When an In atom (bonded to 6 O; 3.46 Å from the defect) at interstitial H (charge +1; as a hydroxyl; nearest metals In at 2.7 Å, In at 2.8 Å, In at 3.1 Å, In at 3.2 Å and In at 3.2 Å) in amorphous In2O3 is calculated with HSE06 on r2SCAN geometries (remark: such values missed their lab check, which had only other elements; a learned potential made the glass; includes a lasting rearrangement of the glass), the quadrupole coupling C_Q of ¹¹⁵In is -276 MHz. When HCOOH/a-Al2O3 (7.2 F nm⁻²) (molecularly adsorbed at 0.90 per nm²) is calculated with r2SCAN+rVV10 (remark: one small patch, and a learned potential made the glass; the surface is metastable, as it has a lower form), the net Bader charge on the adsorbate is 0.00 e and the vacuum level shift on adsorption is -0.97 eV.